* Cu8In3Sn (R3m): r2SCAN occupation n_5s per Sn atom 1.5, mean energy of the filled tin 5s states measured from the Fermi level -7.33 eV, occupation n_5p per Sn atom 2.9, mean energy of the filled tin 5p states measured from the Fermi level -4.17 eV
* SrRuIrSn2 (P4/nmm): r2SCAN (remark: metallic, and in good metals electrons carry most of the heat) Pugh's ductility index (B/G) 3.78, longitudinal wave speed cL 3.99 km s⁻¹, transverse wave speed cT 1.77 km s⁻¹, average sound velocity 1.99 km s⁻¹, θD 211 K, amorphous limit of the lattice thermal conductivity 0.53 W/mK
* RbMoO2F3 (Imma): r2SCAN minimum Mo–O interatomic distance 1.70 Å, minimum Mo–F interatomic distance 1.91 Å, minimum Rb–O interatomic distance 2.88 Å
* Sc₁₁Nb₃O₂₄ (#1): r2SCAN shifted to the HSE06 gap refractive index at 589 nm at 27° to the c axis 2.14, real part of the refractive index at 589 nm with the electric field 44° off the b axis 2.19, principal refractive index at 589 nm (33° from a) 2.19
* YGa (#221): r2SCAN minimum Y–Ga interatomic distance 3.09 Å
* KTlCdCl6 (P312): r2SCAN+rVV10 average net Bader charge per K atom 0.87 e, average net Bader charge per Tl atom 1.41 e, average net Bader charge per Cd atom 1.23 e, average net Bader charge per Cl atom -0.59 e
* NiZn₁₃ (#12): r2SCAN second-order elastic constant C46 3.3 GPa
* PbAsO₂F (#63): HSE06 calculated band-gap energy 3.23 eV
* BaCuAmO2(BO3) (P4bm): r2SCAN energy above hull (E_hull) 35 meV per atom, atomisation energy per atom 5.76 eV per atom, density ρ 7.84 g/cm³, energy of formation including the spin-orbit interaction -2.597 eV per atom
* MgMn₄Cr₂O₁₂ (#5): r2SCAN+U+rVV10 m(Cr) 2.36 μ_B
* Ba₄SnTe₅ (#139): HSE06 calculated minimum direct band gap 1.41 eV, calculated Eg (with SOC) 1.26 eV, calculated minimum direct band gap with spin-orbit coupling 1.26 eV
* SrLa3In4 (P4/mmm): r2SCAN absolute value of eQV_zz/h at the indium nucleus 38.2 MHz, frequency of the uppermost In NQR line 6.13 MHz